Calculated properties

Within DFT-HSE06, a neutral interstitial N atom in Ca2ScPd4Ge3 (space group P-4m2, No. 115) (relative to the pure elements, supercell of 30 atoms) (remark: doubtful: it includes the strain energy of another functional's geometry) is found to have a formation energy of 0.2 eV.
Within DFT-PBEsol, a neutral interstitial B atom in Y2Ir4GeSi3 (space group P-4m2, No. 115) (relative to the pure elements, supercell of 30 atoms) is found to have a formation energy of 1.1 eV.
Within DFT (LDA), a neutral Ag antisite on the Al site in YAuAgAl (space group F-43m, No. 216) (relative to the pure elements, supercell of 32 atoms) (remark: doubtful: it includes the strain energy of another functional's geometry) is found to have a formation energy of 0.6 eV.
A neutral K monovacancy in KAlS2 (space group C2/c, No. 15) (relative to the pure elements, supercell of 32 atoms) was studied in optPBE-vdW (remark: doubtful: it includes the strain energy of another functional's geometry), where its formation energy equals 3.8 eV.